amorphous InGaZnO4 quenched at 3 K/ps, O atom (bonded to 1 In, 2 Ga and 1 Zn; 3.53 Å from the defect) at interstitial H (charge -1; as a hydroxyl; nearest metals Ga at 2.4 Å, Ga at 2.5 Å, Zn at 2.5 Å, Ga at 2.8 Å and In at 2.8 Å) by HSE06 on r2SCAN geometries (remark: such values missed their lab check; a learned potential made the glass; the structure isn't a minimum in HSE06; metals trap two of the electrons, and in HSE06 such forms are almost never as stable as charge +1; includes a lasting rearrangement of the glass) -> quadrupole coupling C_Q of ¹⁷O -4.35 MHz